Computed values

r2SCAN+rVV10 run on (0001) face of beta-Si3N4 bearing 6.0 chlorine atoms and 6.0 NH groups per square nanometer, etch step (*N)2(*NH)SiCl + HF(g) + NH3(g) → (*N)2(*NH)SiF + HCl(g) + NH3(g) (HF replacing Cl, with NH3 as the proton's relay), 1.50 nm² supercell finished: zero-point contribution to the pre-reaction co-adsorption energy of the two molecules = 0.15 eV, zero-point contribution to ΔE_rxn from separated reactants to separated products = -0.03 eV
r2SCAN + transition-state theory with a kT/h prefactor run on missing O atom near the interface of amorphous Al2O3 with amorphous InGaZnO4, 5.1 Å into the amorphous Al2O3 from interface 2, total charge +2, reaction: H in the O vacancy + H on a nearby anion → the vacancy + H2 (remark: one path at one site in one model; not checked against measurements) finished: log₁₀ of the forward reaction rate (s⁻¹) including zero-point energy at 125 °C = 2.1, log₁₀ of the forward reaction rate (s⁻¹) including zero-point energy at 400 °C = 6.8